First-principles data

When the reaction Ge-O-H* + Hf(NMe2)4 → Ge-O-Hf(NMe2)3* + HNMe2 (next cycle's ligand exchange; following O-H* + GeCl4 → O-GeCl3* + HCl and then O-GeCl3* + H2O → O-GeCl2(OH)* + HCl and then O-GeCl2(OH)* + H2O → O-GeCl(OH)2* + HCl and then O-GeCl(OH)2* + H2O → O-Ge(OH)3* + HCl; the grafted Ge is bonded to one O of the surface) on SiO₂(101) surface (α-cristobalite) bearing 4.9 OH/nm² as single silanols (1.63 nm² cell) is calculated with transition-state theory on rev-vdW-DF2//r2SCAN+rVV10 (remark: r2SCAN+rVV10 missed its lab check on barriers; a barrierless path may exist; a lower path may exist), the log10(k/s⁻¹) from the adsorbed state at 100 °C is 11.3, the log10(k/s⁻¹) from the adsorbed state at 200 °C is 11.7, the log10(k/s⁻¹) from the adsorbed state at 300 °C is 12.0 and the log10(k/s⁻¹) from the adsorbed state at 400 °C is 12.2.
We ran transition-state theory on HSE06-D3(BJ)//r2SCAN+rVV10 with a CCSD(T) cluster correction on the etch step I(g) → I (on the site's own Ge), with the surface's Ge-I parted (the first reaction of I• near the Ge-Si back bond of (*Si)GeI3) on Si(111) covered by 1 ML H (one per top Si atom) (1.15 nm² cell) (remark: this method missed its lab check on barriers; a barrierless path may exist; another bond may react more easily; its electronic state is in doubt; semilocal DFT tends to lower or remove radicals' barriers) and found that its log10(k/s⁻¹) from the adsorbed state at 25 °C is -8.9, its log10(k/s⁻¹) from the adsorbed state at 250 °C is 0.4 and its log10(k/s⁻¹) from the adsorbed state at 600 °C is 5.3.
We ran transition-state theory on r2SCAN+rVV10 on the reaction SiH2Cl2(g) → SiHCl2* + H* (dissociative adsorption) at the two atoms of one dimer (bare Si and bare Si) on clean Si(001)-(2×1) with a subsurface Ge atom under the reaction site (2.36 nm² cell) (remark: this method missed its lab check on barriers) and found that its log10(k/s⁻¹) from the adsorbed state at 800 °C is 10.9 and its log10(k/s⁻¹) from the adsorbed state at 1000 °C is 11.0.